Calculated properties

1. surface reaction Zn(C2H5)2F_ads → Zn(C2H5)F_ads + C2H5_ads over Mo(110): optB88-vdW//rev-vdW-DF2 (remark: this method puts whole depositions too far uphill; a bond is so stretched that an adsorbate may be little more than its pieces) reaction energy (each species adsorbed separately) -0.52 eV
2. bond scission of adsorbed CH3C(O)CHCHCHCH that gives CH3C(O)CHCHCHC* and H* on ruthenium (0001): r2SCAN+rVV10//rev-vdW-DF2 (remark: not checked against measurements) reaction energy (each species adsorbed separately) -0.38 eV
3. amorphous SiO2 with 4.1 OH per nm², reaction O-H* + MoO2Br2 → O-MoO2Br* + HBr at a full inhibitor layer of bis(dimethylamino)dimethylsilane (bound by SiMe2(NMe2)2 + H* → SiC4H12N* + C2H7N; 2.1 per nm²), less one molecule per cell,, 1.45 nm² cell: rev-vdW-DF2//r2SCAN+rVV10 (remark: not checked against measurements; one patch of a glass that a learned potential made; the reference layer relaxed to a lower form; the slab has a lower form) reaction energy (from the separated reactants to the adsorbed products) -0.05 eV, reaction energy (from the separated reactants to the separated products) 0.00 eV
4. the reaction Rh(C2H4)2(acac)* + H* → Rh(C2H4)2* + Hacac* on Rh(111), Hacac: acetylacetone (enol), acac: acetylacetonate: rev-vdW-DF2 (remark: this method puts whole depositions too far uphill) reaction energy (each species adsorbed separately) 0.11 eV
5. the reaction cyclo[C(CH2)CHCHCHCH]* + O* → cyclo[C(CH)CHCHCHCH]* + OH* on Ir(111): rev-vdW-DF2 (remark: not checked against measurements) reaction energy (each species adsorbed separately) 0.85 eV
6. amorphous HfO2 with 6.7 OH per 100 Å² of surface, reaction OH* + triazole → C2H2N3* + H2O (triazole = 1,2,4-triazole), 1.19 nm² supercell: r2SCAN+rVV10 (remark: not checked against measurements; one patch of a glass that a learned potential made) reaction energy (from the separated reactants to the adsorbed products) -0.89 eV, reaction energy (from the separated reactants to the separated products) -0.10 eV, desorption energy of the gaseous product 0.79 eV
7. the reaction Si(CH3)(CHCH2)* → SiCH3* + CH2CH* on Al-terminated θ-CuAl2(001): optB88-vdW//rev-vdW-DF2 (remark: not checked against measurements) reaction energy (each species adsorbed separately) -0.20 eV